Crystal, Symmetry, Case, Functional, Volumetric change [%]
Li₄GaBSb₂, R-3m, under an applied pressure of 6 GPa, DFT (PBE), -12.21
TaMoP₂Cl₂, P-6m2, under an applied pressure of 1 GPa, PBE+D3(BJ), -1.558
TaVSe₅ (tantalum vanadium selenide), I4mm, under an applied pressure of 1 GPa, DFT (PBEsol), -2.156
ordered W₀.₅Mo₀.₅O₃, P4/mmm, under an applied pressure of 6 GPa, DFT (PBE), -2.538
NiAs-type chromium antimonide, -, under an applied pressure of 10 GPa, DFT (LDA), -7.424
Mg₃H₄Se₅, P-3m1, under an applied pressure of 2 GPa, PBE+D3(BJ), -6.016
BST50, P4/mmm, under an applied pressure of 3 GPa, DFT (PBE), -1.717
zinc silicon nitride, P-6m2, under an applied pressure of 3 GPa, PBE+D3(BJ), -2.780
Hg₄Sn₂S₅Te, P3m1, under an applied pressure of 0.5 GPa, DFT (r2SCAN), -0.738
AlBN₂, P-6m2, under an applied pressure of 4 GPa, PBE+D3(BJ), -10.13
LiNbO2, P3m1, at 6 GPa, PBE+D3(BJ), -4.253
ordered Ge₀.₅Si₁.₅C₃, R3m, under an applied pressure of 8 GPa, rev-vdW-DF2, -6.417
NbSi₄C₃Ge₂, P3m1, under an applied pressure of 9 GPa, DFT (PBEsol), -5.758
TaSi₅Ge₆, P-4m2, under an applied pressure of 2 GPa, DFT (PBEsol), -2.338
Cs₂Pb₂Cl₃Br₃, P4mm, under an applied pressure of 2 GPa, DFT (PBEsol), -7.865
intermetallic Ti₉Nb, P-6m2, under an applied pressure of 10 GPa, DFT (r2SCAN), -6.916